Computed values

[r²SCAN+rVV10] tetragonal Zn2Ir4NaKGe4 [P4mm]: density = 9.18 g/cm³, energy above competing phases = 33 meV/atom, cohesive energy = 4.64 eV/atom, states at Fermi level = 0.29 per eV per atom
[r2SCAN] cubic LiHf3N4 (lithium hafnium nitride) [Pm-3m]: density = 11.26 g/cm³, cohesive energy = 6.76 eV/atom, states at Fermi level = 0.114 per eV per atom
[r2SCAN] monoclinic Sc15Fe7TlGeS32 [Cm]: density = 3.34 g/cm³, energy above competing phases = 63 meV/atom, cohesive energy = 5.04 eV/atom
[r²SCAN+rVV10] hexagonal ScS (scandium sulfide) [P6_3/mmc]: density = 3.58 g/cm³, cohesive energy = 5.75 eV/atom, states at Fermi level = 0.538 per eV per atom [measured: ScS (Fm-3m): density = 3.66 g/cm³ (x-ray)]